{"formula": "AuRbI6", "sg": "P-1, No. 2", "xc": "r2SCAN+rVV10", "bulk modulus [GPa]": 11}
{"formula": "ordered Y2Ge0.25Si0.75Te", "sg": "R-3m, No. 166", "xc": "r2SCAN+rVV10", "bulk modulus [GPa]": 66}